Computed values

Compound, Symmetry, Case, Theory, Result
YNaCs2I6, Fm-3m, -, r2SCAN+rVV10, distance to the next valence band 0.00 eV
IrCdBiO6, P-31c, -, r2SCAN meta-GGA, volume 13.2 Å³ per atom
ordered VOBr0.5Cl0.5, Pmm2, -, r2SCAN+U+rVV10, electron mass within layers 3.1 m_e; electron density of states mass 8.5 m_e; effective density of conduction states at 300 K 6.2e+20 per cm³; distance to the next conduction band of its spin 0.06 eV; hole mass 3.7 m_e; hole mass within layers 2.5 m_e
Rb4Ag3Cl10, I4/mmm, -, r2SCAN+rVV10, elastic constant (C11) 58.2 GPa; elastic constant (C12) 21.3 GPa; elastic constant (C13) 21.4 GPa; elastic constant (C33) 56.5 GPa; elastic constant (C44) 7.6 GPa; elastic constant (C66) 11.8 GPa
Rh4LaAs3, P4/mmm, -, r2SCAN meta-GGA, bulk modulus 128 GPa
C12H20BPSi, P21, -, r2SCAN+rVV10, mean electron mass 4.80 electron masses
NpUNa2N4, P2/m, -, r2SCAN meta-GGA, volume 14.9 Å³ per atom
AuPd2Sc2, C2/c, -, r2SCAN meta-GGA, colour CIELAB (L*) 74; colour CIELAB (a*) 1; colour CIELAB (b*) 6; colour CIELAB (C*) 6
Cs3LaF6, C2/m, -, HSE06 hybrid DFT, calculated band gap 7.70 eV
Al6Ga2Zr, C2/m, -, r2SCAN meta-GGA, interband ε2 (3 eV) 24; interband ε2 (5 eV) 4.9
In3SrK3I8, R-3m, -, r2SCAN+rVV10, quadrupole coupling size (Sr) 0.094 MHz; highest NQR line (Sr) 0.016 MHz; field gradient Vzz (In) -0.69 ×10²¹ V/m²; field gradient's asymmetry (In) 0.95; quadrupole coupling size (In) 12.8 MHz; highest NQR line (In) 1.97 MHz
CaSnSeS, Pmm2, -, r2SCAN+rVV10, bulk over shear modulus 1.73; longitudinal sound speed 4.42 km/s; transverse sound speed 2.52 km/s; mean sound speed 2.80 km/s; Debye temperature 284 K; minimum lattice thermal conductivity 0.61 W/(m K)
La2FeZnC, P4/mmm, -, r2SCAN meta-GGA, largest spin moment within a sphere 2.04 μB
NpRhCdO6, P-31c, -, r2SCAN meta-GGA, mean Bader charge (Cd) 1.44 e; mean Bader charge (Rh) 1.61 e; mean Bader charge (Np) 2.77 e; mean Bader charge (O) -0.97 e
ZnNi6Cr, P4/mmm, -, r2SCAN meta-GGA, reflectance (450 nm) 66 %; reflectance (550 nm) 72 %; reflectance (633 nm) 73 %; reflectance (650 nm) 73 %
Al3RuTi2, P63/mmc, -, r2SCAN meta-GGA, width of hyperbolic range 0.00 eV; mean interband ε2 from 800 to 2500 nm 41
CaHfZn2, P4/mmm, -, r2SCAN meta-GGA, nearest neighbours (Hf–Zn) 2.83 Å; nearest neighbours (Ca–Zn) 3.15 Å
FeMnGe, P-62m, -, r2SCAN meta-GGA, states at the Fermi level 0.61 per eV per atom
IrRuYbSi2, I-4m2, -, r2SCAN meta-GGA, permittivity at 633 nm (ε1) 3.5; permittivity at 633 nm (ε2) 16
GaCuRuMg, F-43m, -, r2SCAN meta-GGA, interband ε2 (3 eV) 9.6; interband ε2 (5 eV) 8.6
TiVRuSn, F-43m, 119Sn Mössbauer spectrum, r2SCAN meta-GGA, isomer shift against CaSnO3 or SnO2 (Sn) 1.28 mm/s; quadrupole splitting (Sn) 0.00 mm/s
MnSrBaSe3, Pnma, -, r2SCAN+rVV10, nearest neighbours (Mn–Se) 2.51 Å; nearest neighbours (Sr–Se) 3.06 Å; nearest neighbours (Ba–Se) 3.28 Å
Fe2CoPd3, Cmmm, -, r2SCAN meta-GGA, states at the Fermi level 0.61 per eV per atom
PtIr5S8, F-43m, -, r2SCAN meta-GGA, calculated band gap 0.00 eV
EuAu5Ga, I-4m2, -, r2SCAN meta-GGA, "electrons per atom (filled shells, Ga 4s) 1.4; band centre from the Fermi level (filled shells, Ga 4s) -6.63 eV; electrons per atom (filled shells, Ga 4p) 2.3; band centre from the Fermi level (filled shells, Ga 4p) -4.05 eV"
Cr2MnSbO8, Cmmm, -, r2SCAN+U, interband ε2 (0.5 eV) 9.6; interband ε2 (0.75 eV) 4.2; interband ε2 (1 eV) 2.7; interband ε2 (1.25 eV) 1.8; interband ε2 (1.5 eV) 1.2; interband ε2 (2 eV) 0.74
CaAg2In4, Pnma, -, r2SCAN meta-GGA, energy of formation -0.28 eV per atom
C8H18Cu2I2N2, P21/c, -, r2SCAN+rVV10, bulk modulus 11 GPa
Nb2Te9, P-1, -, r2SCAN+rVV10, calculated least direct gap 0.60 eV; calculated band gap with spin-orbit coupling 0.52 eV
PdNiNa2F8, Cmmm, -, r2SCAN+U, hole mass (along a) 5.2 m_e; hole mass (along c) 31 m_e; hole mass (along b) 39 m_e
La4AuGaN, Cmcm, -, r2SCAN meta-GGA, volume 27.9 Å³ per atom
MnSc6Sb2, P-62m, -, r2SCAN meta-GGA, nearest neighbours (Sc–Mn) 2.74 Å; nearest neighbours (Sc–Sb) 2.96 Å